{"compound": "solid Pd(C10H5F7NO)2 (C10H5F7NO has SMILES [O-]C(=Cc1ccccn1)C(F)(F)C(F)(F)C(F)(F)F)", "system": "molecular crystal, space group P21/c, 2 formula units per primitive cell", "method": "rev-vdW-DF2", "mean Pd-O bond length [Å]": 2.000, "mean Pd-N bond length [Å]": 2.045, "shortest intermolecular F-H contact [Å]": 2.42, "shortest intermolecular C-H contact [Å]": 2.76, "shortest intermolecular N-C contact [Å]": 3.28, "shortest intermolecular Pd-C contact [Å]": 3.45}